r2SCAN+SOC gives a neutral palladium monovacancy (V_Pd) (site 2 of 3) in Pd-Au-In compound Pd5AuIn6 (#10) (24 atoms per supercell) a density of states within about 0.4 eV of the Fermi level of 0.322 states/eV per atom.
DFT (r2SCAN) gives a neutral tantalum monovacancy (V_Ta) (site 1 of 2) in zirconium tantalum carbide (ZrTa3C4) (#47) (32 atoms per supercell) a mean outward shift of the defect site's first shell of neighbours of 0.080 Å and a largest shift of a host atom of 0.108 Å.
DFT (r2SCAN) gives the (100) surface of ZrNbGa (P4/nmm) (7.6 Å film) a density of states within about 0.2 eV of the Fermi level of 0.853 states/eV per atom.
vdW-DF-cx gives a sheet of Sc2Bi2Sb2Te9 (Cm) (2 layers) an ionization energy of 4.99 eV.
r2SCAN+SOC gives the (001) surface of BaPt4In6 (I-42m) (10.0 Å film) a work function of 4.14 eV.
DFT (LDA) predicts that the (100) surface of hafnium palladium silicide (HfPd2Si2) (#139) (7.8 Å thick film) (remark: doubtful: it includes the strain energy of another functional's geometry) has a surface energy of 2.07 J/m2.
DFT-PBEsol predicts that the (10-11) surface of Cu2HfP2 (P-3m1) (8.6 Å film) has a density of states within about 0.2 eV of the Fermi level of 0.423 states/eV per atom.
DFT-PBEsol gives the (110) surface of barium bismuth oxide (Ba5Bi2O2) (#12) (10.3 Å thick film) a surface energy of 0.39 J/m2.
hybrid DFT (HSE06) predicts that the (100) surface of Rh-Pd compound RhPd3 (#139) (7.7 Å thick film) (remark: doubtful: it includes the strain energy of another functional's geometry) has a surface energy of 1.75 J/m2.
DFT-PBEsol gives magnesium mercury sulfide (MgHg2S3) (#36) a bulk modulus of 59 GPa.
DFT-PBEsol gives Al2Ga8N4As3P3 (#6) a volume of 17.1 Å³/atom.
DFT (r2SCAN) predicts that a neutral phosphorus antisite on the palladium site (P_Pd) in rubidium palladium phosphide (Rb2PdP2) (#63) (30 atoms per supercell) has a net spin moment of the cell of 1 μB and a largest spin moment on one atom of 0.200 μB.